First-principles data

crystal  symmetry  functional  C33 [GPa]  C44 [GPa]  isotropic Poisson ratio (VRH)  longitudinal wave velocity of the polycrystalline aggregate [km s⁻¹]  polycrystalline shear wave velocity [km s⁻¹]  Debye temperature (elastic) [K]
NbW6Al  R-3m  r2SCAN  451.1  98.98  0.319  5.118  2.639  349.3